r2SCAN run on K5UO6 [C2/m] finished: net spin moment = 0.00 Bohr magnetons per atom